## cubic CaNbO3
hybrid DFT (HSE06) results
bulk modulus: 199 GPa

## Y3AgCd2 (P-3m1, no. 164)
MACE-MPA-0 (machine-learned potential) results
bulk modulus: 56 GPa

## SnGe2Si13 (P-42m, no. 111)
SG4 results
bulk modulus: 88 GPa

## Ru2Si (Fm-3m)
DFT (r2SCAN) results
bulk modulus: 236 GPa

## RuPt3Al4 (P4/mmm, no. 123)
MACE-MPA-0 (machine-learned potential) results
bulk modulus: 215 GPa

## MgIrRuCoC (Pmmm, no. 47)
MACE-MPA-0 (machine-learned potential) results
bulk modulus: 210 GPa

## KCoO2 (P63/mmc)
DFT (r2SCAN) results
bulk modulus: 148 GPa

## K2PtC6N6 (P-31m)
DFT (PBEsol) results
bulk modulus: 16 GPa

## Nb3RuMo4 (P4/mmm, no. 123)
MACE-MPA-0 (machine-learned potential) results
bulk modulus: 268 GPa

## Co3Ni2Cu2 (R3m)
PET-OMat-S (machine-learned potential) results
bulk modulus: 177 GPa

## LiSmAu2P2 (P-3m1, no. 164)
PET-OMat-S (machine-learned potential) results
bulk modulus: 64 GPa

## CaSiSe3 (Pm-3m)
MACE-MPA-0 (machine-learned potential) results
bulk modulus: 46 GPa